First-principles data

Compound	Symmetry	Theory	Complexity factor of the holes in HSE06	Hole mass in HSE06, in the lightest direction [mₑ]	Hole mass in HSE06, in the heaviest direction [mₑ]	Assured complexity factor of the holes in HSE06	Assured density-of-states mass of the holes in HSE06 [mₑ]	Mean hole mass within the layers in HSE06 [mₑ]
tetragonal TlF	P4/nmm	hybrid DFT (HSE06)	1.2	0.85	2.11	1.2	1.62	2.11